BaNiZnH₆ (P6̄m2) was studied in DFT-PBEsol, where its lowest ω_opt(Γ) (< 0 if imaginary) equals 106.9 1/cm.
Within DFT-r2SCAN, CsRbCaBr₄ (I4mm) (cell parameters taken from CsRbCaCl₄) (remark: without LO-TO splitting) is found to have a maximum zone-center phonon frequency (no LO-TO splitting) of 311 1/cm.
Within DFT-PBEsol, RuPtGaGe (F4̄3m) is found to have a theoretical bandgap of 0.00 eV.
CsK₃Au₂P₂ (Pm) was studied in DFT-r2SCAN (remark: doubtful), where its direction-averaged optical dielectric constant equals 6.110 and its directionally averaged long-wavelength refractive index equals 2.472.
Ti3NbPdPt (I4/mmm) was studied in PET-OMAD-S (machine-learned potential), where its average volume per atom equals 15.7 Å³ per atom.
Within DFT-PBEsol, SrCa3Ge4 (Cm) is found to have an enthalpy of formation of -0.69 eV atom⁻¹.
Within rSCAN, Pb3HgS3Te (Pmm2) is found to have an enthalpy of formation of -0.45 eV atom⁻¹.
Pt₂CuAs (Fm3̄m) was studied in DFT-HSE06 (remark: without LO-TO splitting), where its maximum zone-center phonon frequency (no LO-TO splitting) equals 177 1/cm.